Calculated properties

B at the Σ13 (431)[-111] symmetric tilt grain boundary in bcc W, one solute atom per 1.02 nm² by r²SCAN (remark: this method missed its lab check) -> lowest segregation energy, referenced to an interstitial site in bulk W (negative values favour segregation) -3.31 eV